Computed values

HISS run on an O vacancy near the interface of SiO2 on the polar faces of 4H-SiC, 2.5 Å into the amorphous SiO2 from interface 2, the C face, (000-1), of 4H-SiC against SiO2, at a site bonded to 2 Si (remark: one site in one model; one charge is only metastable; the same calculation in HSE06 missed its lab check) finished: thermodynamic transition level ε(0/-1) relative to the 4H-SiC valence band maximum = 4.09 eV, thermodynamic transition level ε(-1/-2) relative to the 4H-SiC valence band maximum = 4.65 eV